Q: What does DFT-PBEsol give for Au6AgPd (Cmmm) (in the Au6LiAg lattice)?
A: The lowest zone-centre optic mode frequency (negative when imaginary) is 60.61 cm⁻¹.

Q: What does PET-MAD-S 1.6 (machine-learned potential) give for Ag2PbSiS2Se2 (C2)?
A: The lowest zone-centre optic mode frequency (negative when imaginary) is 28.79 cm⁻¹.

Q: What does DFT-r2SCAN give for CdZn2O3 (P63mc)?
A: The lowest zone-centre optic mode frequency (negative when imaginary) is 27.27 cm⁻¹, the mean κ_lat (T = 300 K) is 12.03 W m-1 K-1, the lattice thermal conductivity κ_⊥ (normal to c) at room temperature is 14.32 W m-1 K-1, the phonon thermal conductivity along the c-axis at room temperature is 7.441 W m-1 K-1 and the isotopically pure lattice thermal conductivity κ_pure at room temperature, averaged over x, y and z is 12.71 W m-1 K-1.

Q: What does DFT-r2SCAN give for Rb2SnBr6 (I4/m)?
A: The lowest zone-centre optic mode frequency (negative when imaginary) is 16.12 cm⁻¹, the mean clamped-ion dielectric constant is 3.211 and the zero-frequency electronic refractive index (directional average) is 1.792.

Q: What does DFT-PBEsol give for RuCu7 (Fm-3m)?
A: The lowest zone-centre optic mode frequency (negative when imaginary) is 102.4 cm⁻¹, the electron-phonon interaction constant lambda is 0.199 and the electron MFP at room temperature is 8.979 nm.

Q: What does DFT-r2SCAN give for Ti3Pt (P63/mmc)?
A: The lowest zone-centre optic mode frequency (negative when imaginary) is -98.77 cm⁻¹.

Q: What does DFT-PBEsol give for Ni4SiGe (Imma)?
A: The lowest zone-centre optic mode frequency (negative when imaginary) is 64.41 cm⁻¹.

Q: What does MACE-MPA-0 (machine-learned potential) give for TaMnRu2 (P4/mmm)?
A: The lowest zone-centre optic mode frequency (negative when imaginary) is 108.8 cm⁻¹.

Q: What does DFT-r2SCAN give for K2Li2TiSe4 (C222) (+0.75% shear strain between [100] and [001])?
A: The lowest zone-centre optic mode frequency (negative when imaginary) is 30.45 cm⁻¹, the mean clamped-ion dielectric constant is 4.004 and the zero-frequency electronic refractive index (directional average) is 2.001.

Task: estimate the DFT-HSE06 result for LaTaO4 (I41/a) (biaxial ε_∥ = +3.6%, (001) plane).
Answer: lowest zone-centre optic mode frequency (negative when imaginary) 86.62 cm⁻¹

Q: What does DFT-PBEsol give for Ga2Al2N3As (P3m1) (biaxial ε_∥ = +3%, (0001) plane)?
A: The lowest zone-centre optic mode frequency (negative when imaginary) is 59.32 cm⁻¹.

Q: What does DFT-PBEsol give for Na2SrPbI6 (R3)?
A: The lowest zone-centre optic mode frequency (negative when imaginary) is 28.28 cm⁻¹, the mean clamped-ion dielectric constant is 4.230, the zero-frequency electronic refractive index (directional average) is 2.057 and the refractive index difference n_e − n_o is 0.007.